Ag (silver), (0001) slab, with a thickness of about 7 Å / DFT-LDA / E_vac − EF: 4.87 eV
Ti2PtNiSi2 (P21/m), (010) surface, 7.4 Å film / GGA-PBE / E_vac − EF: 4.54 eV
NbAs2 (niobium diarsenide) (#12), (100) facet, 4.1 Å thick film / GGA-PBE / E_vac − EF: 4.95 eV
CoTe (cobalt(II) telluride) (#194), (10-10) facet, 13.3 Å thick film / GGA-PBEsol / E_vac − EF: 4.57 eV
NbTa2Ge6, (001) slab, ~14 Å thick ({0001} of the parent hexagonal lattice), outermost Ta replaced by W / r2SCAN meta-GGA / E_vac − EF: 4.69 eV
InSn (Cmme), (010) surface, 6.9 Å film / GGA-PBE / E_vac − EF: 3.92 eV
CsC8 (cesium graphite) (#191), (10-10) facet, 4.3 Å thick film / DFT-LDA / E_vac − EF: 4.27 eV
(111) fluorite-type cobalt disilicide surface (#225), 12.3 Å thick film / DFT-LDA / E_vac − EF: 5.21 eV; vs experiment: CoSi2 (Fm-3m): work function = 4.4 eV
ReMoS4 (#12), nanosheet, layer count 2 / PBE+D3(BJ) / E_vac − EF: 4.36 eV
β-brass (ZnCu), (110) facet, 10.5 Å thick film / PBEsol+D3(BJ) / E_vac − EF: 4.73 eV
(11-20) δ-tungsten mononitride surface, 14.3 Å thick film / r2SCAN meta-GGA / E_vac − EF: 4.53 eV; vs experiment: WN (phase not stated): work function = 5 eV
Ta2NbC3 (P-3m1), (10-10) surface, 8.2 Å film / GGA-PBEsol / E_vac − EF: 4.28 eV
(001) rock-salt indium phosphide surface (#225), 13.6 Å thick film / GGA-PBEsol / E_vac − EF: 4.63 eV; vs experiment: InP (zincblende, F-43m): work function = 4.65 eV
MoRu (P-6m2), (11-20) surface, 9.6 Å film / GGA-PBEsol / E_vac − EF: 4.35 eV
ScZn2 (I41/amd), (001) surface, 11.8 Å film / GGA-PBE / E_vac − EF: 3.48 eV
(100) tetragonal tin monophosphide surface, 5.8 Å thick film / PW91 / E_vac − EF: 4.68 eV
(010) B27 titanium monosilicide surface, 7.3 Å thick film / GGA-PBEsol / E_vac − EF: 4.01 eV
(110) GaFe surface (#221), 6.1 Å thick film / r2SCAN meta-GGA / E_vac − EF: 4.44 eV
(100) Ni2HfSi2 surface (#139), 7.4 Å thick film / r2SCAN meta-GGA / E_vac − EF: 4.76 eV
(100) Zr5C2N3 surface (#12), 3.6 Å thick film / GGA-PBEsol / E_vac − EF: 2.77 eV
HfFeSi (Pnma), (010) surface, 5.9 Å film / GGA-PBEsol (remark: doubtful) / E_vac − EF: 4.51 eV
FeCu (P4/mmm), (110) surface, 5.2 Å film / GGA-PBEsol / E_vac − EF: 4.56 eV
(001) MoW2Si6 surface (#21), 19.8 Å thick film / DFT-LDA / E_vac − EF: 4.48 eV
(100) SnSi2CGe2 surface (#44), 7.7 Å thick film / GGA-PBEsol / E_vac − EF: 4.73 eV